Computed values

When the breaking of the Si-N bond of the SiN_x model cluster Si(NH₂)₂F-NHSiH₃ by the HF/H₃O⁺ pair in water (extra explicit H2O: 3, etchant: 1 mol/L, preassociated, mechanism: associative) is calculated with r2SCAN-D4/SMD//B3LYP-D4 (remark: this method missed its lab check; in ωB97M-V/SMD it lies below a neighboring minimum, so is no barrier from that side), the ΔG(TS3, H transfer) vs. separated reactants at 25 °C is -110.0 kJ mol⁻¹.